Simulation summary

r2SCAN meta-GGA run on heavily Hf-doped ZnO (P6₃mc) at a doping level of 5.9×10²⁰ cm⁻³ (1.39% of Zn replaced), neutral dopants in a periodic supercell, lattice constants fixed at the undoped r2SCAN values, 3m site symmetry (remark: not checked against measurements) finished: mean nearest-neighbour distance of hafnium = 1.961 Å, shortest Hf nearest-neighbor distance = 1.960 Å, largest distance from Hf to a nearest neighbor = 1.965 Å, displacement of the Hf atom from its ideal lattice site = 0.10 Å, mean nearest-neighbour distance at the substitution site in the pristine host = 1.973 Å